| compound | space group | system | functional | remark | result | observed |
|---|---|---|---|---|---|---|
| Ti2Ni2GeSi | Pmn2_1 | - | revPBE | doubtful: it includes the strain energy of another functional's geometry | E_f -0.7 eV/atom | - |
| rock-salt BaS | - | (110) face, 6.7 Å film | HSE06 | - | ionization potential 4.0 eV | BaS (cubic, Fm-3m): ionisation energy = 4.9 eV (298 K, photoelectric threshold) |